According to HSE, Mg2GeO4 (Fd-3m) has a calculated band gap of 5.2 eV. Experimentally, Mg2GeO4 (spinel, Fd-3m) has an optical gap of 5.1 eV (film, spectroscopic ellipsometry). At the HSE06+D3(BJ) level, trigonal As5P3 (P3m1) (+1% [11-20] uniaxial strain) shows a calculated band gap of 0.0 eV.